Calculated properties

Crystal  Space group  Theory  Remark  Result
TaCuN$_2$  No. 166  r2SCAN meta-GGA  -  hole effective mass (harmonic mean over directions) 0.792 mₑ
CuRbCs$_4$O$_2$Te  No. 123  HSE06 hybrid DFT  doubtful  hole effective mass (harmonic mean over directions) 1.918 mₑ
LaHBrI  No. 186  vdW-DF3-opt1  -  hole effective mass (harmonic mean over directions) 1.317 mₑ; Voigt–Reuss–Hill shear modulus 15.63 GPa; Hill Young's modulus E$_H$ 38.78 GPa; stiffness matrix element C11 77.94 GPa; stiffness matrix element C12 18.98 GPa
Na2AcLuSe4  P2/m  r2SCAN meta-GGA  -  hole effective mass (harmonic mean over directions) 0.559 mₑ
Hg$_2$SiSe$_4$  No. 82  PBEsol+D3(BJ)  -  hole effective mass (harmonic mean over directions) 0.761 mₑ
Ca$_4$NBiTe  No. 63  SOGGA11  -  hole effective mass (harmonic mean over directions) 0.267 mₑ
CdInPSe  R3m  DFT-LDA  -  hole effective mass (harmonic mean over directions) 0.091 mₑ
Ca$_3$BSbO$_3$  No. 194  r2SCAN+D4  -  hole effective mass (harmonic mean over directions) 0.672 mₑ
Ga2BP3  I-4m2  DFT (PBEsol)  -  hole effective mass (harmonic mean over directions) 0.235 mₑ; Voigt–Reuss–Hill shear modulus 68.20 GPa; Hill Young's modulus E$_H$ 168.3 GPa; stiffness matrix element C11 201.4 GPa; stiffness matrix element C12 37.34 GPa
HfZr2S6  C2/m  SCAN+rVV10  -  hole effective mass (harmonic mean over directions) 0.567 mₑ; E$_{mix}$ (ref. ZrS$_2$ and HfS$_2$, both C2/m) 0.402 meV per atom
CoVGe  No. 216  LAK  -  hole effective mass (harmonic mean over directions) 1.380 mₑ
Sn$_2$ZrO$_6$  No. 162  DFT-LDA  doubtful  hole effective mass (harmonic mean over directions) 1.291 mₑ
Mg$_2$Be$_2$SeTe$_3$  No. 115  DFT-LDA  doubtful  hole effective mass (harmonic mean over directions) 0.385 mₑ
AlGaHgTe$_2$SSe  No. 1  DFT (PBEsol)  -  hole effective mass (harmonic mean over directions) 0.227 mₑ; Voigt–Reuss–Hill shear modulus 18.99 GPa; Hill Young's modulus E$_H$ 48.10 GPa; max. Γ phonon freq. (computed cell) 406.9 cm^-1; E$_{mix}$ (ref. HgGaAlS$_3$Se and HgGaAlTe$_3$Se, both P1) 12.09 meV per atom; ν$_{VRH}$ 0.266
Zn$_2$CdMg$_2$O$_5$  No. 160  r2SCAN meta-GGA  -  hole effective mass (harmonic mean over directions) 1.175 mₑ
PdRb$_2$F$_2$I$_2$  No. 25  DFT (PBEsol)  doubtful  hole effective mass (harmonic mean over directions) 1.199 mₑ
SnCaCu$_2$Se$_3$S  No. 8  HSE06 hybrid DFT  doubtful  hole effective mass (harmonic mean over directions) 0.619 mₑ
GaIn$_2$NaF$_6$  No. 225  DFT (PBEsol)  -  hole effective mass (harmonic mean over directions) 1.864 mₑ; Voigt–Reuss–Hill shear modulus 11.36 GPa; Hill Young's modulus E$_H$ 31.69 GPa; stiffness matrix element C11 82.45 GPa; stiffness matrix element C12 33.64 GPa; stiffness matrix element C44 6.43 GPa
half-Heusler BiRhZr  -  optB88-vdW  -  hole effective mass (harmonic mean over directions) 0.348 mₑ; Voigt–Reuss–Hill shear modulus 50.05 GPa; Hill Young's modulus E$_H$ 132.5 GPa; stiffness matrix element C11 194.7 GPa; stiffness matrix element C12 90.13 GPa
W$_2$Nb$_2$O$_{11}$  No. 166  DFT (PBEsol)  -  hole effective mass (harmonic mean over directions) 2.359 mₑ
Zn$_4$S$_2$SeTe  No. 82  v2-sregTM  -  hole effective mass (harmonic mean over directions) 0.377 mₑ
AlLuBr$_2$Cl$_4$  No. 1  rVV10  doubtful  hole effective mass (harmonic mean over directions) 1.608 mₑ
AlLuGa$_2$S$_6$  No. 146  r2SCAN+SOC  -  hole effective mass (harmonic mean over directions) 1.016 mₑ
Ag$_2$SrSiSSe$_3$  No. 1  OFR2  -  hole effective mass (harmonic mean over directions) 0.348 mₑ